Computed values

r²SCAN ΔSCF on r²SCAN+rVV10 geometries gives a C atom (in a molecule with no bond to the surface; bonded to 3 H and O) of intact adsorbed Hf(MeCp)2Me(OMe) on a-SiO<sub>2</sub> with OH coverage of 4.1 nm⁻² (areal coverage of 0.69 per square nanometer) (remark: not checked against measurements; one small patch, and a learned potential made the glass; the surface is metastable, as it has a lower form) a core-level C 1s binding-energy shift (relative to C bonded to 3 H and O in gaseous Hf(MeCp)2Me(OMe)) of 0.12 eV, an initial-state part of the C 1s shift (relative to C bonded to 3 H and O in gaseous Hf(MeCp)2Me(OMe)) of 0.71 eV and a final-state (screening) part of the C 1s shift (relative to C bonded to 3 H and O in gaseous Hf(MeCp)2Me(OMe)) of -0.59 eV.